Calculated properties

DFT (PBEsol) gives matlockite-type BaFI (P4/nmm, No. 129) (uniaxially strained by -2.25% along [110], zero transverse strain) an electron effective mass of 0.46 m₀.
DFT (PBE) predicts that TiVWGe₆ (P2, No. 3) (uniaxial [010] strain of +1.2%) has a longest center-to-vertex distance in the Ti coordination polyhedron of 2.852 Å and a strain averaged over the two transverse directions of -0.223 %.
r2SCAN+D3(BJ) gives Mg₂Zn₃O₅ (Imm2, No. 44) (remark: doubtful) a reciprocal of the direction-averaged inverse hole effective mass of 0.894 m₀.
Measurements on AlF3 (R-3c) find a static permittivity of 6. r2SCAN meta-GGA predicts that alpha-AlF₃ (R-3c, No. 167) has a low-frequency dielectric constant of 4.8.